First-principles data

When V_O near the a-Al2O3/a-In3GaZn2O8 interface (mixed Ga/In/Zn coordination (1/2/1), 1.4 Å inside a-In3GaZn2O8 from interface 2) is calculated with TASK (remark: one site in one model; a metastable level in HSE06; not converged with the cell's size; the same calculation in HSE06 missed its lab check), the transition level above valence band of amorphous In3GaZn2O8 (+1/0) is 1.05 eV.
When W on In's site near the interface of amorphous HfO2 on amorphous In3GaZn2O8 (3.0 Å into the amorphous In3GaZn2O8 from interface 1) is calculated with TASK (remark: one site in one model; the glass itself may hold the carrier; the same calculation in HSE06 missed its lab check), the transition level above valence band of amorphous In3GaZn2O8 (+3/+2) is 1.43 eV.